Simulation summary

With PW91, we obtain for PtNiGeSi [P4mm] an average electron speed at the Fermi level of 6.420 10⁵ m/s. With RPBE, we obtain for B2 NiAl [Pm-3m] (on the lattice of RuAl) (remark: doubtful) an average electron speed at the Fermi level of 6.449 10⁵ m/s. With RPBE, we obtain for Mo2RhPt [No. 25] (-0.8% (100) biaxial strain) (remark: doubtful) an average electron speed at the Fermi level of 4.238 10⁵ m/s. With revTPSS, we obtain for HoAs [Fm-3m] (-3% biaxial strain in the (110) plane) (remark: not the ground state) an average electron speed at the Fermi level of 1.418 10⁵ m/s and a highest spin magnetic moment among all atomic sites of 3.734 Bohr magnetons. Calculations on CdIn2 [No. 225] with r²SCAN (remark: doubtful) yield an average electron speed at the Fermi level of 13.59 10⁵ m/s. With DFT-LDA, we obtain for SnPbGe2 [No. 25] an average electron speed at the Fermi level of 9.390 10⁵ m/s. Calculations on Cu2InSb [No. 123] (using the Ag2InSb cell parameters) with GGA-PBEsol yield an average electron speed at the Fermi level of 9.056 10⁵ m/s. Calculations on MoAg [No. 65] with GGA-PBE (remark: doubtful) yield an average electron speed at the Fermi level of 5.050 10⁵ m/s. With GGA-PBEsol, we obtain for RuRh [No. 166] (-0.75% (11-20) biaxial strain) an average electron speed at the Fermi level of 6.125 10⁵ m/s. With GGA-PBE, we obtain for NiGeSe2 [No. 99] an average electron speed at the Fermi level of 4.256 10⁵ m/s. Calculations on TaC [P63/mmc] with DFT-LDA (remark: doubtful) yield an average electron speed at the Fermi level of 6.091 10⁵ m/s. With r²SCAN, we obtain for selenium [No. 12] an average electron speed at the Fermi level of 5.885 10⁵ m/s.